With PET-OMat-S (machine-learned potential), we obtain for ordered Sn0.3125Ge0.6875 in Pm an E_form of 0.06 eV per atom.
With PET-OMAD-S (machine-learned potential), we obtain for scheelite lanthanum niobate (+2% equibiaxial strain in (001), other strain components zero) a strain energy per atom of 9.520 meV per atom and a mean biaxial stress (tension positive) of 4.300 GPa.
Calculations on Sb4S4BrI3 in Pm with PET-OMat-S+D3(BJ) (machine-learned potential) yield a lowest optical phonon frequency at Γ (imaginary shown as negative) of 30.82 1/cm.
With GGA-PBE, we obtain for MoMnGe2 in P2_1 (+2% isotropic strain within the (001) plane) a longest Ge bond length in the first coordination shell of 3.170 angstrom and an εzz (z normal to the (001) plane) of -1.286 %.